tetragonal Ge3Nb4Ti(1 0 1) (I4/mcm) (11.2 Å thick) was studied in vdW-DF3-opt2, where its work function Φ equals 4.35 eV.
The (100) surface of Hf3C2O (C2/m) (4.9 Å film) was studied in GGA-PBEsol, where its work function Φ equals 3.00 eV.
Within rev-vdW-DF2, orthorhombic MoNb2W2(0 1 0) (Fmm2) (9.0 Å thick) is found to have a work function Φ of 4.83 eV.
Within HSE, monoclinic GaPd2Sr2(0 1 0) (C2/c) (11.9 Å thick) is found to have a work function Φ of 2.93 eV.
Within HSE, the (110) surface of MgZrPdAg (F-43m) (13.9 Å film) is found to have a work function Φ of 3.76 eV.
Within GGA-PBEsol, hexagonal Ga2RhSr6(10-10) (P-62m) (22.9 Å thick) is found to have a work function Φ of 2.56 eV.
A 2D sheet of monoclinic Sb3Se4 (C2/m) (2 monolayers) was studied in BEEF-vdW, where its work function Φ equals 4.88 eV.
Within optB88-vdW, the (110) surface of MgScCu2 (Fm-3m) (8.9 Å film) is found to have a work function Φ of 3.21 eV.
rhombohedral Mn7Nb6(10-11) (R-3m) (8.2 Å thick) was studied in r²SCAN (remark: doubtful), where its work function Φ equals 4.14 eV.
A (111)-oriented film of Nb (thickness t ≈ 11 Å) was studied in DFT-LDA, where its work function Φ equals 4.50 eV.
tetragonal IrNb2Si2(1 0 0) (P4/mbm) (6.1 Å thick) was studied in rMGGAC, where its work function Φ equals 4.54 eV.
Within r²SCAN, the (10-10) surface of Ru5Ni (R32) (4.0 Å film) is found to have a work function Φ of 4.41 eV.